| Compound | Case | Method | Remark | Result |
|---|---|---|---|---|
| 4H-SiC (P63mc) with V on 1.56% of the Si sites (7.6×10²⁰ cm⁻³) | periodic array of neutral dopants, site beside 4 C (quasi-cubic), at the undoped r2SCAN lattice, site symmetry m, no spin-orbit coupling | TASK on r2SCAN geometries | not checked against measurements; another form is close in energy, and other methods may prefer it | dopant-induced energy shift of the lowest level arising from conduction-band-edge splitting in the majority-spin channel -0.275 eV; fraction of the majority-spin conduction-band-edge spectral weight in the lowest of its split levels 11 %; ΔE on doping (2nd-lowest sublevel of the split CB edge, majority spin) -0.234 eV; spectral weight of level 2 (second-lowest in energy) of the split conduction band edge, majority spin 13 %; shift upon doping of the third-lowest split CB-edge level, spin-majority -0.089 eV; majority-spin spectral weight of the third-lowest level of the split bottom of the conduction band 25 % |
| MgZnO2 (Pmc21) with Mo on 12.5% of the Mg sites (2.6×10²¹ cm⁻³) | ordered alloy, periodic array of neutral dopants, at the undoped r2SCAN lattice, site symmetry 1, no spin-orbit coupling | r2SCAN meta-GGA | not checked against measurements; the host is distorted throughout the cell; another form is close in energy, and other methods may prefer it; the conduction band edge is ill-defined | dopant-induced energy shift of the lowest level arising from conduction-band-edge splitting in the majority-spin channel -1.089 eV; fraction of the majority-spin conduction-band-edge spectral weight in the lowest of its split levels 42 %; ΔE on doping (2nd-lowest sublevel of the split CB edge, majority spin) 0.822 eV; spectral weight of level 2 (second-lowest in energy) of the split conduction band edge, majority spin 34 % |
| silicon-doped 2H-MoTe2 (P63/mmc) at a doping level of 5.4×10²⁰ atoms/cm³ (2.08% Te-site substitution) | bulk layered crystal, periodic array of neutral dopants, at the undoped r2SCAN+rVV10 lattice, no spin-orbit coupling | TASK on r2SCAN+rVV10 geometries | not checked against measurements | doping-induced shift of the lowest level of the split conduction band edge -0.022 eV; spectral weight of the lowest level of the split conduction band edge 73 %; ΔE of the second-lowest split CBM level (doped minus undoped) 0.042 eV; spectral weight carried by the second-lowest level arising from the conduction-band-edge splitting 14 % |
| InGaZnO4 (space group R3m) doped with 1.4×10²¹ cm⁻³ Te on 11.1% of the Ga sites | crystal with Ga and Zn in separate layers, periodic array of neutral dopants, at the undoped r2SCAN lattice, site symmetry m, no spin-orbit coupling | TASK on r2SCAN geometries | not checked against measurements; another form is close in energy, and other methods may prefer it; the conduction band edge is ill-defined | ΔE on doping of the lowest split CBM level (minority spin) -2.327 eV; minority-spin spectral weight of the lowest CBM sublevel 22 %; doping-induced shift of the second-lowest level of the split conduction band edge (minority spin) 0.245 eV; spectral weight of the second-lowest CBM-derived level (minority spin) 12 %; minority-spin shift of the third-lowest conduction-band-edge sublevel upon doping 0.453 eV; minority-spin spectral weight of the third-lowest split conduction-band-edge level 63 % |
| AlN (P63mc) with S on 2.78% of the N sites (1.3×10²¹ cm⁻³) | periodic array of neutral dopants, at the undoped r2SCAN lattice, site symmetry m, no spin-orbit coupling | LAK on r2SCAN geometries | not checked against measurements | dopant-induced energy shift of the lowest level arising from conduction-band-edge splitting in the majority-spin channel -1.497 eV; fraction of the majority-spin conduction-band-edge spectral weight in the lowest of its split levels 14 %; ΔE on doping (2nd-lowest sublevel of the split CB edge, majority spin) 0.087 eV; spectral weight of level 2 (second-lowest in energy) of the split conduction band edge, majority spin 77 % |
| orthorhombic Pmc2₁ MgZnO2 with Zr at 2.6×10²¹ cm⁻³ on 12.5% of Zn sites | ordered alloy, periodic array of neutral dopants, at the undoped r2SCAN lattice, no spin-orbit coupling | TASK on r2SCAN geometries | not checked against measurements; the host is distorted throughout the cell; the conduction band edge is ill-defined | doping-induced shift of the lowest level of the split conduction band edge -2.210 eV; spectral weight of the lowest level of the split conduction band edge 25 %; ΔE of the second-lowest split CBM level (doped minus undoped) 1.156 eV; spectral weight carried by the second-lowest level arising from the conduction-band-edge splitting 48 %; shift of the third-lowest component of the split CBM relative to the undoped CBM 2.163 eV; spectral weight of the third-lowest split conduction-band-edge level 8 % |
| HfS2 (P-3m1) with Cl on 1.04% of the S sites (3.1×10²⁰ cm⁻³) | bulk layered crystal, periodic array of neutral dopants, at the undoped r2SCAN+rVV10 lattice, no spin-orbit coupling | LAK on r2SCAN+rVV10 geometries | not checked against measurements | doping-induced shift of the lowest level of the split conduction band edge -0.029 eV; spectral weight of the lowest level of the split conduction band edge 80 %; ΔE of the second-lowest split CBM level (doped minus undoped) 0.092 eV; spectral weight carried by the second-lowest level arising from the conduction-band-edge splitting 19 % |
| P-4m2 phase of Si3Ge with sulfur substituted for 6.25% of its germanium atoms (7.5×10²⁰ dopants per cm³) | ordered alloy, periodic array of neutral dopants, at the undoped r2SCAN lattice, no spin-orbit coupling | HSE06 on r2SCAN geometries | not checked against measurements; its carriers are neither clearly free nor bound; the conduction band edge is ill-defined | doping-induced shift of the lowest level of the split conduction band edge -0.420 eV; spectral weight of the lowest level of the split conduction band edge 66 %; ΔE of the second-lowest split CBM level (doped minus undoped) 0.205 eV; spectral weight carried by the second-lowest level arising from the conduction-band-edge splitting 22 % |
| 2H-MoSe2 (P63/mmc) with Hf on 4.17% of the Mo sites (6.7×10²⁰ cm⁻³) | bulk layered crystal, periodic array of neutral dopants, at the undoped r2SCAN+rVV10 lattice, no spin-orbit coupling | r2SCAN on r2SCAN+rVV10 geometries | not checked against measurements | doping-induced shift of the lowest level of the split conduction band edge -0.011 eV; spectral weight of the lowest level of the split conduction band edge 40 %; ΔE of the second-lowest split CBM level (doped minus undoped) 0.053 eV; spectral weight carried by the second-lowest level arising from the conduction-band-edge splitting 30 %; shift of the third-lowest component of the split CBM relative to the undoped CBM 0.114 eV; spectral weight of the third-lowest split conduction-band-edge level 25 % |
| cubic BN (F-43m) with Se on 6.25% of the N sites (5.3×10²¹ cm⁻³) | periodic array of neutral dopants, at the undoped r2SCAN lattice, no spin-orbit coupling | r2SCAN meta-GGA | not checked against measurements | doping-induced shift of the lowest level of the split conduction band edge -0.888 eV; spectral weight of the lowest level of the split conduction band edge 31 %; ΔE of the second-lowest split CBM level (doped minus undoped) -0.154 eV; spectral weight carried by the second-lowest level arising from the conduction-band-edge splitting 66 % |
| AlSb (F-43m) with Si on 3.12% of the Al sites (5.4×10²⁰ cm⁻³) | periodic array of neutral dopants, at the undoped r2SCAN+rVV10 lattice, no spin-orbit coupling | HSE06 on r2SCAN geometries | not checked against measurements; the conduction band edge is ill-defined | ΔE on doping of the lowest split CBM level (minority spin) -0.118 eV; minority-spin spectral weight of the lowest CBM sublevel 45 %; doping-induced shift of the second-lowest level of the split conduction band edge (minority spin) 0.049 eV; spectral weight of the second-lowest CBM-derived level (minority spin) 52 % |
| HfS2, P-3m1 phase, with 2.08% of S replaced by As (6.2 × 10^20 cm^-3) | bulk layered crystal, periodic array of neutral dopants, at the undoped r2SCAN+rVV10 lattice, no spin-orbit coupling | TASK on r2SCAN+rVV10 geometries | not checked against measurements | ΔE on doping of the lowest split CBM level (minority spin) -0.005 eV; minority-spin spectral weight of the lowest CBM sublevel 88 %; doping-induced shift of the second-lowest level of the split conduction band edge (minority spin) 0.191 eV; spectral weight of the second-lowest CBM-derived level (minority spin) 8 % |